formula, symmetry, system, method, remark, result
corundum (aluminum oxide), -, "complex formed by Cl at the O position and Y at the Al position (Cl_O–Y_Al), energetically preferred configuration in each charge state", DD-r2SCAN, not checked against measurements, "Ω_rel for q = +1 with E_F at the valence-band maximum 22.8 Å³; relaxation volume ΔV_rel of the +1 charge state, Fermi energy at the conduction band edge 30.8 Å³; dE_f/dε_∥ ((001) biaxial strain, tension positive, charge state +1, E_F = E_VBM) -681 meV/%; strain derivative of the defect formation energy for uniaxial stress along [100] (tensile strain positive), charge state +1, E_F at the VBM, minimum over defect orientations -265 meV/%; upper limit over orientations of the formation energy vs. tensile strain slope, uniaxial stress along [100], charge +1, Fermi energy at the valence band edge -214 meV/%"
monoclinic hafnia, "P2_1/c, No. 14", "complex formed by S at the O position and Ta at the Hf position (S_O–Ta_Hf), energetically preferred configuration in each charge state", r2SCAN meta-GGA, not checked against measurements, "Ω_rel for q = +1 with E_F at the valence-band maximum -0.1 Å³; relaxation volume ΔV_rel of the +1 charge state, Fermi energy at the conduction band edge 0.8 Å³; dE_f/dε_∥ ((001) biaxial strain, tension positive, charge state +1, E_F = E_VBM) -193 meV/%; strain sensitivity of the charged-state formation energy at the VBM, q = +1, uniaxial tensile stress along [100], signed per unit tensile strain 41 meV/%"